Computed values

crystal	symmetry	theory	free-carrier plasma frequency [eV]	Fermi velocity vF (rms) [×10⁵ m/s]	interconnect figure of merit ρλ [×10⁻¹⁶ Ω m²]	ωp,min [eV]	plasma frequency along the direction where it is highest [eV]	electrical resistivity times electron mean free path (ρ·λ) for transport along the best axis [×10⁻¹⁶ Ω m²]
Mg8Sc	#139	r2SCAN	4.73	6.32	15.3	4.52	5.12	12.7